Simulation summary

PBE0@PBE run on Ga1 N1 finished: computed smallest direct gap = 3.582 eV; vs measured: band gap = 3.4 eV (bulk)
DFT-PBEsol run on ordered Hg0.25Zn0.75S0.5Se0.5 (space group P3m1) finished: computed smallest direct gap = 0.686 eV